Calculated properties

Crystal  Space group  Method  Remark  ΔE relative to the P4/nmm ordered structure (17% unlike pairs) [meV per atom]
LiSc  P4/mmm, no. 123  DFT (LDA)  doubtful: it includes the strain energy of another functional's geometry  69.64